Within LDA, rubidium aluminate (Fd-3m, #227) is found to have an attenuation length at a wavelength of 30.4 nm from time-dependent DFT of 26.3 nm, an attenuation length at a wavelength of 58.4 nm from time-dependent DFT of 6.3 nm, a reflectivity at 30.4 nm (TDDFT) of 0.91 % and a reflectivity at 58.4 nm (TDDFT) of 15.2 %.
BaCu2 (P6/mmm, #191) was studied in r²SCAN, where its spectral bandwidth of optical hyperbolicity equals 0.00 eV, its CIELAB chroma C*ab equals 4, its L* equals 75, its redness (a*) equals 4, its CIE 1976 colour parameter b* equals -1 and its lowest of the three principal plasma energies equals 3.56 eV.